Calculated properties

hexagonal AlTi [P-6m2, #187], pressure: 12 GPa
functional: r²SCAN
remark: without LO-TO splitting
highest-frequency Γ mode without LO–TO splitting: 399 1/cm